{"formula": "underdense amorphous InGaZnO₄ of density 4.75 g/cm³", "case": "O atom (bonded to 1 In, 1 Ga and 1 Zn; 2.06 Å from the defect) at an O vacancy holding two H (charge +2; as one H on metal and a hydroxyl; the missing O was bonded to 2 In and 1 Ga; nearest metals Ga at 1.7 Å, In at 2.0 Å, In at 2.3 Å, In at 3.6 Å and Zn at 4.6 Å)", "xc": "DFT (r2SCAN)", "remark": "not checked against measurements; a learned potential made the glass; without the cell's charged background, about 0.2 eV higher per unit of positive charge; with the core hole its sign may differ", "initial-state O 1s binding energy relative to the average for oxygen in the defect-free film [eV]": -0.02, "initial-state ΔBE(O 1s) vs. the same atom without the defect [eV]": 0.58}